Simulation summary

Calculations on rock salt beryllium telluride with GFN1-xTB (tight binding) yield a volume of 17.4 Å³ per atom. Calculations on In4BAs4Sb [R3m, No. 160] with DFT-PBEsol (remark: without LO-TO splitting) yield a highest zone-center phonon frequency of 583 cm⁻¹. With SevenNet-l3i5 (machine-learned potential), we obtain for ZrTiSi2 [P2_1/m, No. 11] a shear modulus (Hill average) of 73.05 GPa, a Young's modulus (Hill average) of 187.1 GPa, an energy relative to the Pmn21 structure of 11.58 meV/atom, a Poisson's ratio (Hill average) of 0.280, a longitudinal speed of sound in a polycrystal of 6.991 km/s and a transverse speed of sound in a polycrystal of 3.862 km/s. Calculations on CdZn3Se2Te2 [R3m, No. 160] (+0.75% uniaxial strain along [11-20]) with DFT-HSE06 yield a lowest optical phonon at the zone centre (negative if imaginary) of 30.52 cm⁻¹. With PET-OMat-S (machine-learned potential), we obtain for Rb2Fe3IrAs4 [C222, No. 21] a transverse speed of sound in a polycrystal of 1.901 km/s and an elastic Debye temperature of 225.8 K. With DFT (LDA), we obtain for NiAu4In [P4/mmm, No. 123] a volume of 16.2 Å³ per atom. With DFT-HSE06, we obtain for HfRuFeAl [F-43m, No. 216] a volume of 14.8 Å³ per atom. With DFT-PBEsol, we obtain for Au2SnSb [R-3m] (remark: without LO-TO splitting) a highest zone-center phonon frequency of 119 cm⁻¹.